The reaction NH3(g) → N(surface) + 3/2 H2(g) on bare Mo(100) following nitrogen adsorption, 15.2 × 10¹⁴ cm⁻² N added (surface unit cell of 0.79 nm²) was studied in rev-vdW-DF2//r2SCAN+rVV10 (remark: r2SCAN+rVV10 missed its lab check; a rebuilt layer, which a real surface needn't reach; r2SCAN+rVV10's magnetism here may be an artefact), where its coverage-averaged reaction energy, 0 → this coverage equals -0.66 eV.